Computed values

| crystal | system | theory | remark | E$_{B}$(Zr 3d5/2) (adsorbate-free surface E$_{vac}$ = 0, calibrated to one experimental line) [eV] |
|---|---|---|---|---|
| bare monoclinic ZrO2(-111) | surface Zr atom (bonded to 6 O, and to C of the adsorbate; 1.3 Å below the adsorbate-free surface's top heavy atom; one of 3 alike) beside intact adsorbed MgCp2, coverage 0.75 per nm² | r2SCAN ΔSCF on r2SCAN+rVV10 geometries | its lab check passed, but had no case like this; partly dissociated, with a bond stretched by over 18%; its calibration, in a metal, may not carry over; less sure for a transition metal in a compound | 186.73 |